N_O with added H near the a-Al2O3/a-InGaZnO4 interface, 2.5 Å into the a-InGaZnO4 from interface 1; TASK (remark: one site in one model; a metastable level in HSE06; the glass itself may hold the carrier; the passivant doesn't stay bonded at the defect; includes a wider rearrangement of the stack; its depth differs with its charge; the same calculation in HSE06 missed its lab check); defect level (+4/+3) above E_V of a-InGaZnO4: 1.62 eV